Q: What does r2SCAN+rVV10 give for neutral interstitial O in hexagonal Sc₂TeS (space group P6₃/mmc, No. 194) (periodic cell with 32 atoms)?
A: The density of states within about 0.4 eV of the Fermi level is 0.402 states/eV per atom.

Task: estimate the HSE06 hybrid DFT result for the (10-10) surface plane of hexagonal Ga₂Ni₃Sc (space group P6₃/mmc, No. 194) (d_slab = 10.5 Å) (remark: doubtful: it includes the strain energy of another functional's geometry).
Answer: surface energy 2.02 J/m²

Q: What does r2SCAN meta-GGA give for tetragonal VNb₇ (space group I4/mmm, No. 139)?
A: The lattice constant a is 4.619 Å and the lattice constant c is 13.09 Å.

Task: estimate the EV93 result for neutral interstitial C in tetragonal FeGe₂ (space group P4₂/mnm, No. 136) (periodic cell with 24 atoms) (remark: doubtful: the moment doesn't fit the electron count, so bands are partly filled on this k-mesh).
Answer: net spin moment of the cell 1.252 μB and largest spin moment on one atom 0.472 μB

Q: What does HSE06 hybrid DFT give for the (110) surface plane of tetragonal Co₅ZrHf₄ (space group P4/mmm, No. 123) (d_slab = 8.8 Å)?
A: The calculated band gap is 0.00 eV.

Task: estimate the DFT-LDA result for the (100) surface of Ag2CuSnSe4 (space group I-42m) (14.2 Å film).
Answer: work function 5.11 eV

Task: estimate the r2SCAN meta-GGA result for the (001) surface plane of Gd2S3-type Y₂O₃ (space group Pnma, No. 62) (d_slab = 12.8 Å).
Answer: electron affinity 1.30 eV
Experimentally, Y2O3 (Ia-3) has an electron affinity of 1.84 eV.

Q: What does HSE06 hybrid DFT give for a neutral Rh-site vacancy in orthorhombic InRh₂P (space group Pmmn, No. 59) (32 atoms per supercell, pure elements as reference) (remark: doubtful: it includes the strain energy of another functional's geometry)?
A: The defect formation energy is 2.23 eV.

Q: What does r2SCAN+SOC give for V substituting for Mo (site 1 of 8) in Ta3WMo8 (space group P1) (1 in 16)?
A: The density of states within about 0.4 eV of the Fermi level is 0.473 states/eV per atom.

Q: What does DFT-LDA give for the (100) surface plane of orthorhombic HgCdSSe (space group Pmn2₁, No. 31) (d_slab = 10.6 Å)?
A: The ionization potential is 5.86 eV.

Q: What does r2SCAN+D3(BJ) give for the (001) surface plane of cubic RhAsS (space group P2₁3, No. 198) (d_slab = 8.6 Å)?
A: The surface energy is 1.54 J/m².

Q: What does HSE06 hybrid DFT give for Ni incorporated on the Ir sublattice (next to 10 Ir and 2 Mo) in cubic Ir₇Mo (space group Fm-3m, No. 225) (1 out of 28)?
A: The density of states within about 0.4 eV of the Fermi level is 0.596 states/eV per atom.